Crystal  Symmetry  System  Functional  Remark  Result
a-Si$_3$N$_4$ with coverages of 4.3 nm⁻² for F and 4.3 nm⁻² for NH  -  etch step (*N)2(*NH)SiF + HF(g) + NH3(g) → (*N)(*NH)SiF2 + *NH + NH3(g) (HF breaking the Si-N back bond (to *N), with NH3 as the proton's relay), at the Si atom initially bonded to one F (1.59 Å) and three N (1.69, 1.80, 1.84 Å), 1.84 Å bond cleaved, 1.16 nm² surface cell  transition-state theory on RPBE//r2SCAN+rVV10  r2SCAN+rVV10 missed its lab check on barriers; its edge-sharing tetrahedra may be unusually reactive; one patch of a glass that a learned potential made; one site of one small amorphous model; the surface is metastable, as it has a lower form; this method's largest rise lies between other states  log10 of the rate constant of crossing the barrier in s⁻¹ (from the adsorbed state, 25 °C) 2.7; log10 of the rate constant of crossing the barrier in s⁻¹ (from the adsorbed state, 250 °C) 6.9; log10 of the rate constant of crossing the barrier in s⁻¹ (from the adsorbed state, 600 °C) 9.1
Σ5 (310)[001] symmetric tilt grain boundary in CsCl-type NiAl  -  tension ⊥ GB, T = 0 K, fixed lateral cell, 112-site bicrystal, min. width 5.7 Å, GB–GB distance 13 Å, E$_{cut}$ 450 eV, ε vs. clean bicrystal length, tension > 0  RPBE  -  normal stress (at 0% strain) -0.1 GPa; normal stress (at 3% strain) 5.5 GPa; normal stress (at 6% strain) 9.8 GPa; normal stress (at 9% strain) 13.2 GPa; normal stress (at 12% strain) 15.9 GPa; normal stress (at 15% strain) 17.5 GPa
gaseous CuH(acac)  -  name: (acetylacetonato)hydridocopper  G0W0@ωB97X-D3(BJ)//ωB97X-D3(BJ)  not checked against measurements  binding energy of occupied level 25 (counted from the highest, with levels of like energy grouped) 15.2 eV; binding energy of occupied level 26 (counted from the highest, with levels of like energy grouped) 15.5 eV; binding energy of occupied level 27 (counted from the highest, with levels of like energy grouped) 16.5 eV; binding energy of occupied level 28 (counted from the highest, with levels of like energy grouped) 16.7 eV; binding energy of occupied level 29 (counted from the highest, with levels of like energy grouped) 17.0 eV; binding energy of occupied level 30 (counted from the highest, with levels of like energy grouped) 18.1 eV
InP  -  pair made of a N atom occupying a P lattice site and a P-site vacancy, charge +1, C1 symmetry, local vibrational mode: the highest of 3, mainly a stretch of In-N  HSE06 at r2SCAN's lattice  the structure may be metastable in r2SCAN  harmonic wavenumber (64-site cell, one k-point) 502 cm-1
step SiH$_3$Cl* → SiH$_2$Cl* + H* on Cl-precovered CsCl-type RuSi(110) (Ru/Si termination, 7.2 Cl nm⁻²)  -  lateral cell area: 0.97 nm²  RPBE//rev-vdW-DF2  the surface itself rearranges; the layer rearranges into a higher form than its reference, and a lower one may exist  reverse activation barrier from the separately adsorbed products 0.49 eV; energy of the transition state relative to the gas-phase reactant 0.72 eV; energy of the transition state less that on the clean surface, both relative to the gas 1.27 eV
SiHCl$_3$(ad) → SiHCl$_2$(ad) + Cl(ad) on Co/Si-terminated CoSi(100) precovered with 20.5 × 10¹⁴ Co atoms/cm²  -  lateral cell area: 1.17 nm²  harmonic transition-state theory on r2SCAN+rVV10//rev-vdW-DF2  the same calculation in rev-vdW-DF2 missed its lab check on clean surfaces' barriers; the energy of spin polarization is rev-vdW-DF2's; it may split as it lands; the slab's lower magnetic state isn't used; further bonds break past the saddle  log10 of the forward rate constant in s⁻¹ (200 °C) 10.9; log10 of the forward rate constant in s⁻¹ (300 °C) 11.1; log10 of the forward rate constant in s⁻¹ (400 °C) 11.4
interstitial H in amorphous In-Zn-O with an In/Zn atomic ratio of 1/5  -  number of atoms: 150, sample index: 1  r2SCAN + transition-state theory  a learned potential made the glass; not checked against measurements  ratio of the proton's diffusivity to the deuteron's (at 100 °C) 1.8; ratio of the proton's diffusivity to the deuteron's (at 200 °C) 1.6
SiO$_2$(101) (α-cristobalite, 4.9 single silanols/nm²)  -  band of the antisymmetric C-H stretch of CH3 bonded to Si (6 modes per cell) at the reacting site before the step O-SiMe3* + Al2Me6 → O-Al2Me5* + SiMe4 (earlier: SiMe3(NMe2) binds at O-H and loses NMe2 as HNMe2), A$_{cell}$ = 1.6 nm²  r2SCAN+rVV10  -  mean length of the stretching bonds 1.095 Å; Cartesian force constant between the bond's two atoms (along the bond) 30.0 eV/Å²
bare (0001)-oriented Ru  -  band of the wag of CH2 bonded to O and Ru (one mode per cell) at the reacting site after the step OMe* → H2C=O* + H* (earlier: OMe is adsorbed alone), A$_{cell}$ = 1.0 nm²  r2SCAN+rVV10  such values missed their lab check in r2SCAN+rVV10; the product may have lower forms  harmonic wavenumber 1131 cm-1
oxidation of the Si-C bond in Si(OH)F$_2$-CH$_3$ (a low-k organosilicate cluster model) by HO$_2$⁻ in aqueous solution  -  3 extra explicit H2O, [etchant] = 1 M, multistep oxidation pathway  DLPNO-CCSD(T)/CBS//B3LYP-D4 plus ωB97M-V/SMD solvation  this method missed its lab check  Gibbs energy of the reactant complex relative to the separated reactants (25 °C) -20.6 kJ/mol; Gibbs energy of the first transition state relative to the separated reactants (Si-O forms, 25 °C) 24.5 kJ/mol; Gibbs energy of the intermediate relative to the separated reactants (adduct, 25 °C) -9.9 kJ/mol; Gibbs energy of the second transition state relative to the separated reactants (C-O forms, Si-C breaks and O-O breaks, 25 °C) 76.7 kJ/mol; Gibbs energy of the product complex relative to the separated reactants (25 °C) -373.1 kJ/mol
Si_Hf with added H near the a-HfO$_2$/a-InGaZnO$_4$ interface  -  2.6 Å into the a-HfO$_2$ from interface 1  HSE06 hybrid DFT  one site in one model; shallow levels aren't counted; includes a wider rearrangement of the stack; its depth differs with its charge  stable charge with the Fermi level at the VBM of amorphous InGaZnO4 3 e; stable charge with the Fermi level at the CBM of amorphous InGaZnO4 1 e
Si  -  pair made of substitutional Bi and substitutional S, charge 0, spin 1/2, about Cs symmetry, nucleus: Bi with 3 Si at 2.62 Å, part of the defect, 3.82 Å from the atom with the most spin  PBEsol on HSE06 geometries  probably depends on the cell's size  net spin on the atom (in its Voronoi cell) 0.008 electrons
fluorinated α-Al2O3(0001), with 10.2 F per nm²  -  reaction Al(Me2amd)3* → Al vacancy + Al(Me2amd)3(g) (Me2amd = N,N'-dimethylacetamidinate) at a top Al atom (originally bonded to 3 F and 3 O), in a rebuilt form of the surface, 1.37 nm² cell  ωB97M-V//r2SCAN+rVV10  not checked against measurements; a state may be metastable; the surface has many rebuilt forms, and lower ones may exist  desorption energy of the etch product 6.21 eV
LaCl$_3$ bulk  P63/m  etch reaction LaCl3(s) + CH3SH(g) → LaCl2(SCH3)(g) + HCl(g)  HSE06-D3(BJ)//r2SCAN+rVV10  only r2SCAN+rVV10 has a lab check's verdict  overall reaction energy per atom removed 4.50 eV
Ge(GeH$_3$)$_2$(OH)-H + HO$_2$⁻ reaction (aqueous Ge–H oxidation, Ge cluster model)  -  pathway other than the lowest located, oxidation via two or more elementary steps, 3 additional waters treated explicitly, 1 molar etchant  ωB97M-V/SMD//B3LYP-D4  this method missed its lab check; rough, as a constrained structure stands in for a saddle; probably too high, as this functional overestimates saddles with a long O-O bond; ωB97M-V's barriers for Ge and SiGe are far above those from measured etch rates  Gibbs energy barrier at 25 °C (largest rise from the reactants or any minimum reached first) 121.8 kJ/mol
IrSi  Pnma, orthorhombic  vacancy-mediated Mg diffusion, substitutional on the Si site, paired with a Si vacancy, b < a < c setting, chemical potentials limited by the elemental phases or spontaneous vacancy formation, competing compounds neglected  optB86b-vdW on r2SCAN geometries  the same calculation in r2SCAN missed its lab check; an upper bound; diffusion in real samples may be far faster  activation energy of diffusion with equilibrium vacancies (Ir-rich) 3.13 eV; activation energy of diffusion with equilibrium vacancies (Si-rich) 4.43 eV
4H-SiC  -  pair made of a C-on-Si antisite defect and a C-on-Si antisite defect, 4H polytype, charge +1, spin 1/2, on the quasi-cubic site of Si and the quasi-cubic site of Si, about C1 symmetry, nucleus: Si with 4 C at 1.88 to 1.92 Å, 4.29 Å from the atom with the most spin  PBEsol on HSE06 geometries  the isotropic part lacks core polarization  isotropic ²⁹Si hyperfine coupling a -18.9 MHz; axial ²⁹Si hyperfine coupling b (A∥ = a + 2b) -2.85 MHz
GaN  -  pair made of a Fe atom occupying a Ga lattice site and interstitial Li, charge +1, spin 5/2, about Cs symmetry, nucleus: Ga with 4 N at 1.94 to 1.95 Å, 3.19 Å from the atom with the most spin, mean of 2 alike, the lower in isotropic coupling's size of 2 such  r2SCAN on HSE06 geometries  the isotropic part lacks core polarization; in a test radical the isotropic part was over 25% off the all-electron value  isotropic ⁶⁹Ga hyperfine coupling a 7.10 MHz; axial ⁶⁹Ga hyperfine coupling b (A∥ = a + 2b) 1.08 MHz
a free-standing (010) film of 6 cation layers cut from polar orthorhombic (Pca21) HfO2  -  polar axis c, with 2 × (O replaced by NH) on each face per 26 Å² cell  r2SCAN+rVV10  not checked against measurements; sensitive to the arrangement of H; the k-mesh can miss a band edge  electron affinity (from the bulk band edge, mean of both faces) 1.23 eV
a-InGaZnO (In:Ga:Zn = 1:1:4)  -  O atom (bonded to 1 In and 3 Zn at 1.92 to 2.27 Å), pristine, quenched model 5  LAK on r2SCAN geometries  such values missed their lab check; a learned potential made the glass  quadrupole coupling C_Q of ¹⁷O -2.48 MHz
bare Ir(111)  -  band of the symmetric C-H stretch of CH2 bonded to two C (2 modes per cell) at the reacting site after the step Ru(EtCp)2 → C14H17Ru* + H* (Ru(EtCp)2 dissociates at a C-H bond of an ethyl's CH3), 1.0 nm² cell  DFT (PBEsol)  the product may have lower forms  mean length of the stretching bonds 1.109 Å
layered hexagonal AlN co-doped with 16.7 cat% Ca and 16.7 cat% Zr, held flat  -  lattice-matched in plane to wurtzite (0001), biaxially strained by -2%, one SQS supercell (Al$_{32}$Ca$_8$Zr$_8$N$_{48}$)  HSE06 on r2SCAN+rVV10 geometries  not checked against measurements  highest filled level relative to the wurtzite film's (aligned at the anions) 0.14 eV; lowest empty level relative to the wurtzite film's (aligned at the anions) -0.14 eV
amorphous InGaO_x (In/Ga = 1/2)  -  Ga atom (bonded to 4 O; to 5 O without the defect; 2.22 Å from the defect) at an O vacancy (charge +2; the missing O was bonded to 2 In and 1 Ga; nearest metals Ga at 2.2 Å, In at 2.5 Å, Ga at 2.5 Å, In at 2.9 Å and In at 3.5 Å)  LAK on r2SCAN geometries  such values missed their lab check; a learned potential made the glass  quadrupole coupling C_Q of ⁷¹Ga 20.5 MHz
Al-on-In substitutional defect near the amorphous Al$_2$O$_3$/amorphous In$_3$GaZn$_2$O$_8$ heterointerface  -  2.3 Å deep in the a-In$_3$GaZn$_2$O$_8$ layer measured from interface 1, bonded to 5 O  HSE06 hybrid DFT  one site in one model; shallow levels aren't counted  stable charge with the Fermi level at the VBM of amorphous In3GaZn2O8 2 e; stable charge with the Fermi level at the CBM of amorphous In3GaZn2O8 0.00 e